According to PET-MAD-S 1.6+D3(BJ) (machine-learned potential), Al₂Mg₂Se₅ in No. 164 (at 3 GPa) has an atomic volume of 21.6 A^3/atom.
At the HISS level, NiNbSi₃ in No. 65 (+0.8% uniaxial strain along [001]) shows an atomic volume of 13.9 A^3/atom.
At the r2SCAN+D3(BJ) level, Br in I-43m shows an electron effective mass of 0.57 m_e.
At the PET-OMat-S (machine-learned potential) level, NiCoSc₆ in No. 47 shows an atomic volume of 20.3 A^3/atom.
At the HSE06 hybrid DFT level, AlNa₂H₅ in No. 123 (+3.6% biaxial strain in the (110) plane, other dimensions held) shows a nearest-neighbor distance averaged over all atoms of 1.952 Å, a minimum first-shell distance around H of 1.729 Å and a distance from hydrogen to the furthest atom in its first coordination sphere of 1.758 Å.
At the HSE06 hybrid DFT level, Cd₃Ag₂Y₂ in No. 12 shows a calculated Eg of 0.00 eV.
According to GAM, Cu₄CaBaO₆ in No. 25 (remark: doubtful: it includes the strain energy of another functional's geometry) has a formation energy from the elements of -1.02 eV per atom.
According to SevenNet-l3i5 (machine-learned potential), Ga₄Ta₂Sc in No. 139 (-0.75% biaxial strain in the (001) plane) has an elastic strain energy of 1.061 meV per atom and a mean in-plane normal stress in the tension-positive convention of -1.277 GPa.
According to r2SCAN+rVV10, Pb3Cd2S5 in I4/mmm (-1.5% biaxial strain in the (100) plane) has a directionally averaged hole effective mass (harmonic mean) of 0.241 m_e, an elastic strain energy of 4.061 meV per atom and a mean in-plane normal stress in the tension-positive convention of -1.842 GPa.
At the SCAN level, CuCoRhTi in No. 216 shows a near-Fermi-level density of states (DOS, window half-width ≈ 0.2 eV) of 0.822 states/eV per atom, a Fermi-surface average of vF of 2.420 10⁵ m/s, a spin polarisation near the Fermi level of -72.63 % and a maximum local spin moment of 1.400 Bohr magnetons.
According to HSE06 hybrid DFT, TiCa₂O₄ in No. 91 (+0.5% uniaxial strain along [001]) has an atomic volume of 13.6 A^3/atom.
At the r2SCAN meta-GGA level, CoHf₄Zr in No. 123 shows a formation energy from the elements of -0.05 eV per atom.